Simulation summary

the Σ7 (41-50)[0001] symmetric tilt grain boundary in hcp Ru
functional: DFT-r2SCAN
remark: not checked against measurements
work of separation: 4.73 J/m²

bare W(110), tetrakis(dimethylamido)hafnium adsorbed on a full inhibitor layer of butylphosphonic acid (bound by BuPO3H2 → PC4H10O3* + ½ H2; 5.4 per nm²), 1.48 nm² cell, gas at 10 Pa
functional: transition-state theory on rev-vdW-DF2//r²SCAN+rVV10
remark: not checked against measurements; with estimated vibrations
log10 of the equilibrium fractional coverage by the intact molecule, ignoring reactions (250 °C): -9.9

c-Si, zinc–arsenic complex (ZnSi–AsSi), charge +1, spin 1, about C3v symmetry, nucleus: Si with 4 Si at 2.35 to 2.37 Å, 3.86 Å from the atom with the most spin, mean of 6 alike
functional: PBEsol on HSE06 geometries
remark: the ground state is unsure; probably depends on the cell's size
net spin on the atom (in its Voronoi cell): 0.032 electrons

the reaction Al(N(CH3)3)* → Al* + N(CH3)3* on Co(0001)
functional: harmonic transition-state theory on optB88-vdW//rev-vdW-DF2
remark: the same calculation in rev-vdW-DF2 missed its lab check on barriers
log10 of the forward rate constant in s⁻¹ (200 °C): 4.6
log10 of the forward rate constant in s⁻¹ (300 °C): 6.2
log10 of the forward rate constant in s⁻¹ (400 °C): 7.3
log10 of the backward rate constant in s⁻¹ (300 °C, per site at unit coverages): 9.2

interstitial La in amorphous Ru₅₀Ta₅₀, relaxed from the largest voids, site-averaged
functional: DFT-r2SCAN
remark: this method missed its lab check; a learned potential made the glass; other atoms move most in some hops; single hops understate the barrier to diffusion
barrier of the easiest single hop: 1.87 eV

Mo(110) (clean surface), full inhibitor layer of methoxytrimethylsilane (bound by SiMe3(OMe) → SiC4H11O* + ½ H2), in-plane cell area 1.54 nm², areal density of 2.6 molecules/nm²
functional: r²SCAN+rVV10
work function: 2.72 eV

HfO₂ (Pca2₁), sodium at an interstitial site (Naᵢ), Δμ_i = 0 for all elements, relative to the elemental phases
functional: r²SCAN with HSE06 band edges
remark: a lower state may be missing; not checked against measurements
formation energy with Fermi level in mid gap: 2.42 eV
most stable charge with Fermi level in mid gap: 1 e

gaseous CH3CHF, name: 1-fluoroethyl radical
functional: ωB97M-V without VV10//ωB97X-D3(BJ)
remark: not checked against measurements
mean static electronic polarizability: 4.28 Å³

a-InGaZnO₄:F_i, site occupied as fluoride at defect charge -1, F lying 1.88 Å from one Ga and 2.49 and 2.56 Å from two In cations, electron chemical potential at the CBM, ½F₂ reference state
functional: DFT-HSE06
remark: a learned potential made the glass; not checked against measurements; one site in one model
formation energy (charge -1): -2.82 eV

alpha-quartz SiO₂, chromium interstitial migration, path: the lowest for long-range travel along one line, charge +2
functional: DFT-r2SCAN
remark: the supercell may bias an open shell's anisotropy; not checked against measurements
lowest principal value of the saddle's elastic dipole less the ground state's orientation average (positive if it expands the crystal): -0.5 eV
middle principal value of the saddle's elastic dipole less the ground state's orientation average (positive if it expands the crystal): 0.5 eV
highest principal value of the saddle's elastic dipole less the ground state's orientation average (positive if it expands the crystal): 2.6 eV

cubic zinc-blende GaN with 12.5% of the cations substituted by Mg and 12.5% by Ti, cell and ions relaxed to zero stress, single Ga₃₆Mg₆Ti₆N₄₈ SQS cell
functional: DFT (LDA)
remark: not checked against measurements
energy relative to the wurtzite phase: -0.9 meV per formula unit

gaseous SeOCl, name: chlorooxoselenium
functional: ωB97M-V//ωB97X-D3(BJ)
change in the cation's energy on relaxing from the neutral's geometry: -0.18 eV

initially clean Cu(111) after adsorption of 9.1 S atoms per nm², A = 0.66 nm² per surface cell
functional: r²SCAN+rVV10
remark: a rebuilt layer, which a real surface needn't reach; this method missed its lab check on level shifts
work function: 5.52 eV
change in work function from the unmodified surface: 0.58 eV

Al(CH₃)Cl₂* → Al(CH₃)Cl* + Cl* on Al/Co-terminated CoAl(110)
functional: rev-vdW-DF2
remark: the saddle is mainly another motion than the bond's breaking
Al-Cl distance in the transition state (breaking bond): 2.34 Å
magnitude of the transition state's imaginary frequency (rigid slab): 11 cm-1
net Bader charge on the adsorbate in the transition state: -0.10 e
zero-point correction to the forward barrier: -0.01 eV

gas-phase reaction LaCl2(NEtMe) → LaCl2 + NEtMe
functional: PBE0-D3(BJ)
remark: not checked against measurements
bond dissociation enthalpy at 298 K: 357.0 kJ/mol
reaction entropy at 298 K and 1 bar: 178 J/(mol K)

N on O's site in amorphous In-Zn oxide (In:Zn = 1:1), mean over sites
functional: HISS
remark: a learned potential made the glass; not checked against measurements, and a related check on crystals missed; a single hole may be bound too weakly
effective correlation energy U: 0.25 eV